Simulation summary

m-HfO2, point defect Ru_i, spin magnetic moments of 0 and 1 μB in charge states 0 and -1, respectively, metastable in charge state -1 by HISS (remark: one charge is never the lowest (negative U); such values missed their lab check) → vertical excitation energy from the defect level to the CBM, initial charge state -1 0.95 eV